First-principles data

* Nb on CdSe(10-10): r²SCAN with HSE06 band edges (remark: this method failed a lab check: a barrier's change between two contacts on one III–V crystal; this method failed a lab check: a barrier's change between two nitrides or other such compounds on Si or Ge) electron barrier -0.36 eV, hole barrier 1.78 eV
* YNi3/BeTe(001) metal-semiconductor junction: r²SCAN with HSE06 band edges (remark: this method failed its lab check) electron barrier 0.94 eV, hole barrier 1.47 eV
* Er3Si5 on Ge(001): r²SCAN with HSE06 band edges (remark: 4f levels left out) electron barrier 0.42 eV, hole barrier 0.24 eV
* YC2/β-Ga2O3(100) metal-semiconductor junction: r²SCAN with HSE06 band edges (remark: this method failed its lab check) electron barrier -0.02 eV, hole barrier 4.21 eV
* I4/mmm WSi2(110) on R3m BaTiO3(11-20): r²SCAN+rVV10 with HSE06 band edges (remark: this method failed a lab check: a barrier's change between two metals on one substrate) electron barrier 0.26 eV, hole barrier 3.41 eV
* TiSi(210) (Pnma)/HfGeO4(001) (I4_1/a) interface: r²SCAN+rVV10 with HSE06 band edges (remark: this method failed a lab check: a barrier's change between two metals on one substrate) electron barrier 1.49 eV, hole barrier 4.76 eV
* Re(10-11) (P6_3/mmc)/ZnS(110) (F-43m) interface: r²SCAN+rVV10 with HSE06 band edges (remark: this method failed a lab check: a barrier's change between two metals on one substrate) electron barrier 0.68 eV, hole barrier 2.72 eV
* Pm-3m FeCo(110) on R-3m CuGaO2(01-12): r²SCAN+rVV10 with HSE06 band edges (remark: this method failed a lab check: a barrier's change between two metals on one substrate) electron barrier 0.86 eV, hole barrier 1.58 eV
* ScNi/SiGe(100) metal-semiconductor junction: r²SCAN with HSE06 band edges (remark: this method failed its lab check) electron barrier 0.22 eV, hole barrier 0.82 eV
* VPt/diamond(100) metal-semiconductor junction: r²SCAN with HSE06 band edges (remark: this method failed its lab check) electron barrier 4.07 eV, hole barrier 1.22 eV
* Zr3Cu4Si2 on AlGaAs2(110): r²SCAN with HSE06 band edges (remark: this method failed its lab check) electron barrier 0.58 eV, hole barrier 1.15 eV
* amorphous B2Sr2O5 on GaN: r²SCAN with hybrid band edges (remark: a learned potential made the glass; this method failed a lab check: barrier for electrons) electron barrier 2.398 eV
* Ru2Si(001) (Pnma)/InSe(0001) (P6_3/mmc) interface: r²SCAN+rVV10 with HSE06 band edges (remark: this method failed a lab check: a barrier's change between two metals on one substrate) electron barrier 0.41 eV, hole barrier 0.71 eV
* TiZn3/4H-SiC(000-1) metal-semiconductor junction: r²SCAN with HSE06 band edges (remark: this method failed its lab check) electron barrier 1.54 eV, hole barrier 1.59 eV
* Pd4S(001) (P-42_1c)/Sr2ZnN2(110) (I4/mmm) interface: r²SCAN+rVV10 with HSE06 band edges (remark: this method failed a lab check: a barrier's change between two metals on one substrate) electron barrier 0.65 eV, hole barrier 0.97 eV
* RhGa/diamond(111) metal-semiconductor junction: r²SCAN with HSE06 band edges (remark: this method failed its lab check) electron barrier 4.06 eV, hole barrier 1.24 eV
* Im-3m W(110) on Ia-3 Gd2O3(110): r²SCAN+rVV10 with HSE06 band edges (remark: this method failed a lab check: a barrier's change between two metals on one substrate; 4f levels left out) electron barrier 1.65 eV, hole barrier 3.74 eV
* amorphous Y2O3/SiGe3 gate stack: r²SCAN with hybrid band edges (remark: a learned potential made the glass; this method failed its lab check) electron barrier 2.271 eV, hole barrier 2.374 eV
* WB on SiGe(110): r²SCAN with HSE06 band edges (remark: this method failed its lab check) electron barrier 0.53 eV, hole barrier 0.51 eV
* Pmn21 TaIrTe4(001) on I-42d CuInSe2(101): r²SCAN+rVV10 with HSE06 band edges (remark: this method failed a lab check: a barrier's change between two metals on one substrate) electron barrier 0.14 eV, hole barrier 0.60 eV
* ReSi/Si(100) metal-semiconductor junction, with interfacial Bi: r²SCAN with HSE06 band edges (remark: this method failed its lab check) electron barrier 0.48 eV, hole barrier 0.64 eV
* YSb on AlGaN2(0001): r²SCAN with HSE06 band edges (remark: this method failed its lab check) electron barrier 1.37 eV, hole barrier 2.82 eV
* zinc blende-structured SiC(110)–Ni(001) interface: r²SCAN+rVV10 with HSE06 band edges electron barrier 0.67 eV; vs measured: Ni on SiC (4H): Schottky barrier for electrons 1.7 eV (300 K, n-type, C-V)
* LaTe(100) (Fm-3m)/InGaP2(001) (P-4m2) [zincblende (100)] interface: r²SCAN+rVV10 with HSE06 band edges (remark: this method failed a lab check: a barrier's change between two metals on one substrate) electron barrier 0.55 eV, hole barrier 1.23 eV